DFT results

At the ωB97M-V/SMD//B3LYP-D4 level, the first transition state in the aqueous cleavage of the W-N bond of WO2(OH)-NHWO2OH (a cluster model of the oxidised surface of a nitride of W) by HF2⁻ (3 further explicit waters, etchant at 1 mol/L, a path on which the metal first binds the new group; at this point: W-F forms and H transfer) shows a Wiberg bond index of the W–N bond to the leaving group of 0.44, a net atomic charge of the tungsten centre from intrinsic atomic orbitals of 2.05 e, a leaving-nitrogen IAO charge of -0.94 e and a Wiberg index of the developing W···F bond of 0.04.